DFT results

Hf2NbTe6 (C2/m), sheet, 1 layer
functional: rVV10
cleavage energy: 0.4 J/m2